Computed values

TlBS3 (P2_1/c) was studied in GGA-PBE, where its calculated energy band gap equals 1.66 eV.
Ag7V2F9 (P1) was studied in r²SCAN, where its maximum on-site magnetic moment equals 1.47 μB, its saturation magnetisation μ_0M_s equals 0.00 T and its unsigned degree of spin polarisation at E_F equals 6 %.
TlNbO3 (Fd-3m) was studied in r²SCAN, where its average volume per atom equals 15.2 A^3/atom.
Within HSE06 with 35% exact exchange, Ag2Pd3Se4 (P21/c) (share: 35) is found to have an E_g (HSE06, α = 35%) of 0.39 eV.
Within r²SCAN, K2PtIn (I-42m) is found to have a mass density of 4.72 g cm⁻³, an energy relative to the most stable decomposition products of 135 meV per atom, an E_coh of 2.64 eV per atom and a density of states at the Fermi energy of 0.22 per eV per atom.
Within r2SCAN+rVV10, Ta2NbBr6Cl (I4/mmm) is found to have a net magnetization of 0.00 μ_B/atom.
Within GGA-PBE, ScTa3Rh4 (P4/mmm) is found to have a net magnetization of 0.00 μ_B/atom.
In2TiBr6 (P-31m) was studied in r2SCAN+rVV10, where its calculated energy band gap equals 0.53 eV.
When SrSnO3 (Pnma) is measured, the optical gap is 3.88 eV (298 K, direct allowed, undoped sample, UV-visible absorption). Within an optimally tuned hybrid with spin-orbit coupling, orthorhombic SrSnO3 (Pnma) is found to have a calculated energy band gap of 4.39 eV.
Ni9O8F2 (C2/m) was studied in r2SCAN+U, where its maximum on-site magnetic moment equals 1.72 μB and its saturation magnetisation μ_0M_s equals 1.13 T.
Ba3SiO5 (I4/mcm) was studied in QSGW, where its minimum direct band gap (QSGW) equals 7.21 eV.
Fe2OF4 (P2/m) was studied in PBE+U, where its average volume per atom equals 13.9 A^3/atom.